Computed values

Ba4B2ON4 (Cmce), substitutional europium impurity at the barium site (Eu_Ba), 8f position, fractional coordinates 0, 0.19, 0.31, synthesis conditions most favouring the defect | r2SCAN with HSE06 band edges (remark: further charges may be stable) | formation energy with Fermi level in mid gap: 0.39 eV
ZnAl2GeN4 (I-42m), germanium on the aluminum site (Ge_Al), in equilibrium with the host's decomposition products | r2SCAN with HSE06 band edges | formation energy with Fermi level in mid gap: 0.01 eV
orthorhombic-I HfO2 (Pbca), substitutional nitrogen impurity at the oxygen site (N_O), Wyckoff 8c, x = 0.13, y = 0.71, z = 0.37, in the chemical potential limit that most favors the defect | r2SCAN with HSE06 band edges | formation energy with Fermi level in mid gap: 1.65 eV
double perovskite NaCa2IO6, calcium on the sodium site (Ca_Na), in equilibrium with the host's decomposition products | r2SCAN with HSE06 band edges | formation energy with Fermi level in mid gap: 0.19 eV
BaIn2O4 (P21/c), interstitial barium (Ba_i), Δμ at the growth limit of lowest defect ΔHf | r2SCAN with HSE06 band edges (remark: further charges may be stable) | formation energy with Fermi level in mid gap: 1.94 eV
K2(OH)Br (P21/m), Ba on K's site, site 2e at 0.21 0.25 0.97, in the growth that favours it most | r2SCAN with HSE06 band edges (remark: further charges may be stable) | formation energy with Fermi level in mid gap: -0.33 eV
Al2Sn(BO3)2F2 (I41/amd), oxygen on the fluorine site (O_F), Δμ at the growth limit of lowest defect ΔHf | r2SCAN with HSE06 band edges | formation energy with Fermi level in mid gap: 1.66 eV
La2Hf2O7 pyrochlore, substitutional niobium impurity at the hafnium site (Nb_Hf), Δμ at the growth limit of lowest defect ΔHf | r2SCAN with HSE06 band edges | formation energy with Fermi level in mid gap: -0.83 eV
Ca3AsN (Pnma), substitutional europium impurity at the calcium site (Eu_Ca), Wyckoff 4c, x = 0.01, y = 0.25, z = 0.04, in the chemical potential limit that most favors the defect | r2SCAN with HSE06 band edges | formation energy with Fermi level in mid gap: 0.24 eV
BaTi2F10 (C2/c), substitutional niobium impurity at the titanium site (Nb_Ti), Δμ at the growth limit of lowest defect ΔHf | r2SCAN with HSE06 band edges (remark: further charges may be stable) | formation energy with Fermi level in mid gap: -2.04 eV
Li5TaO5 (C2/m), substitutional titanium impurity at the tantalum site (Ti_Ta), Δμ at the growth limit of lowest defect ΔHf | r2SCAN with HSE06 band edges | formation energy with Fermi level in mid gap: -0.20 eV
Ba2HfTiO6 (P4mm), Ti on Hf's site, in the growth that favours it most | r2SCAN with HSE06 band edges | formation energy with Fermi level in mid gap: 0.12 eV
SrCaSe2 (P4/nmm), substitutional manganese impurity at the calcium site (Mn_Ca), Δμ at the growth limit of lowest defect ΔHf | r2SCAN+rVV10 with HSE06 band edges | formation energy with Fermi level in mid gap: 0.65 eV
Sr2SnO4 (Cmce), substitutional aluminum impurity at the tin site (Al_Sn), Δμ at the growth limit of lowest defect ΔHf | r2SCAN with HSE06 band edges (remark: further charges may be stable) | formation energy with Fermi level in mid gap: 0.27 eV
TaVO5 (P21/c), interstitial tantalum (Ta_i), Δμ at the growth limit of lowest defect ΔHf | r2SCAN with HSE06 band edges (remark: further charges may be stable) | formation energy with Fermi level in mid gap: -2.05 eV
BaZrO3 (I4/mcm), hydrogen in an interstitial position (H_i), Δμ at the growth limit of lowest defect ΔHf | r2SCAN with HSE06 band edges | formation energy with Fermi level in mid gap: 0.81 eV
wurtzite ZnO (P63mc), As on Zn's site, in the growth that favours it most | r2SCAN with HSE06 band edges | formation energy with Fermi level in mid gap: 0.20 eV
tetragonal Mg2TiO4, magnesium on the titanium site (Mg_Ti), Δμ at the growth limit of lowest defect ΔHf | r2SCAN with HSE06 band edges (remark: further charges may be stable) | formation energy with Fermi level in mid gap: 1.61 eV
CaSnO3 (Pnma), substitutional vanadium impurity at the tin site, Δμ at the growth limit of lowest defect ΔHf | r2SCAN with HSE06 band edges | formation energy with Fermi level in mid gap: -0.08 eV
Na3BP2 (P21/c), interstitial boron (B_i), Δμ at the growth limit of lowest defect ΔHf | r2SCAN with HSE06 band edges (remark: further charges may be stable) | formation energy with Fermi level in mid gap: 2.51 eV
SnTe3O8 (Ia-3), Sb on Sn's site, in the growth that favours it most | r2SCAN with HSE06 band edges | formation energy with Fermi level in mid gap: -0.43 eV
wolframite InNbO4, indium on the niobium site (In_Nb), Δμ at the growth limit of lowest defect ΔHf | r2SCAN with HSE06 band edges | formation energy with Fermi level in mid gap: 1.96 eV
scheelite-type ScVO4, substitutional chlorine impurity at the oxygen site (Cl_O), Δμ at the growth limit of lowest defect ΔHf | r2SCAN with HSE06 band edges | formation energy with Fermi level in mid gap: 1.25 eV
hexagonal ZnTiO3, substitutional iron impurity at the zinc site (Fe_Zn), Δμ at the growth limit of lowest defect ΔHf | r2SCAN with HSE06 band edges (remark: further charges may be stable) | formation energy with Fermi level in mid gap: -0.48 eV
Cd3O2S (Cc), sulfur on the cadmium site (S_Cd), lattice site 4a (0 0.08 0), growth environment most favourable for its incorporation | r2SCAN with HSE06 band edges (remark: further charges may be stable) | formation energy with Fermi level in mid gap: 0.81 eV
MgCoBO4 (Pnma), cobalt on the magnesium site (Co_Mg), Δμ at the growth limit of lowest defect ΔHf | r2SCAN with HSE06 band edges | formation energy with Fermi level in mid gap: 0.37 eV
Ba2Sn3O8 (C2/m), interstitial barium (Ba_i), Δμ at the growth limit of lowest defect ΔHf | r2SCAN with HSE06 band edges (remark: further charges may be stable) | formation energy with Fermi level in mid gap: 2.01 eV
Cd3SiO5 (P4/nmm), substitutional chlorine impurity at the oxygen site (Cl_O), Wyckoff 2c, x = 0.25, y = 0.25, z = 0.89, in the chemical potential limit that most favors the defect | r2SCAN with HSE06 band edges (remark: further charges may be stable; Its formation energy is below zero at every Fermi level, so either the crystal takes up this defect in bulk, or a competing phase that would limit it isn't listed) | formation energy with Fermi level in mid gap: -1.36 eV
Ba8In8O19 (Cm), substitutional fluorine impurity at the oxygen site (F_O), Wyckoff site 4b, x = 0.28, y = 0.39, z = 0.22, growth conditions minimizing the defect formation energy | r2SCAN with HSE06 band edges (remark: further charges may be stable) | formation energy with Fermi level in mid gap: 0.23 eV
Hf2ON2 (I4/mmm), C on N's site, in the growth that favours it most | r2SCAN with HSE06 band edges | formation energy with Fermi level in mid gap: 2.45 eV
KNaSmTaO5 (P4/nmm), K on Na's site, in the growth that favours it most | r2SCAN with HSE06 band edges (remark: further charges may be stable) | formation energy with Fermi level in mid gap: 0.62 eV
paralstonite BaCa(CO3)2, barium on the calcium site (Ba_Ca), Δμ at the growth limit of lowest defect ΔHf | r2SCAN with HSE06 band edges (remark: further charges may be stable) | formation energy with Fermi level in mid gap: 0.43 eV